1. orthorhombic AuPdCs$_{3}$ in Pnma: DFT-PBE formation energy per atom -0.08 eV per atom
2. rhombohedral K$_{2}$MgC$_{2}$O$_{6}$ in R-3m: r²SCAN+rVV10 formation energy per atom -2.11 eV per atom
3. hexagonal TaTl$_{4}$S$_{4}$I in P6$_{3}$: r²SCAN+rVV10 formation energy per atom -0.69 eV per atom
4. orthorhombic Cu$_{3}$BrCl$_{2}$ in Imm2: r²SCAN+rVV10 formation energy per atom -0.48 eV per atom
5. hexagonal Be$_{2}$Ir$_{3}$Lu in P6/mmm: DFT-r2SCAN formation energy per atom -0.69 eV per atom
6. YbBiO4 in Fddd: DFT-r2SCAN formation energy per atom -1.95 eV per atom
7. monoclinic Nb$_{9}$Se in P2$_{1}$/m: DFT-r2SCAN formation energy per atom -0.16 eV per atom
8. tetragonal ZnCN$_{2}$ in I-42d: r²SCAN+D4 formation energy per atom -0.17 eV per atom
9. tetragonal MoCrTl$_{4}$Cl$_{8}$ in P4mm: r²SCAN+U+rVV10 formation energy per atom -1.11 eV per atom
10. monoclinic Nb$_{2}$Be$_{2}$MgS$_{6}$ in Pc: DFT-r2SCAN formation energy per atom -1.34 eV per atom
11. hexagonal Lu$_{2}$RbF$_{7}$ in P6$_{3}$/m: DFT-r2SCAN formation energy per atom -4.10 eV per atom
12. cubic AlBeFe$_{2}$ in Fm-3m, non-spin-polarized: DFT-r2SCAN formation energy per atom 0.20 eV per atom